Calculated properties

formula  symmetry  system  theory  result
La₂S₂HF  No. 187  in the unit cell of La₂Se₂HF  HSE06+BSE  real part of the complex refractive index at 589 nm with excitonic effects 2.622
TiMgN₂  No. 122  -  r²SCAN  Voigt–Reuss–Hill shear modulus 65.06 GPa; Hill Young's modulus EH 170.9 GPa; elastic stiffness constant C11 212.3 GPa; elastic stiffness constant C12 115.8 GPa; elastic stiffness constant C13 131.1 GPa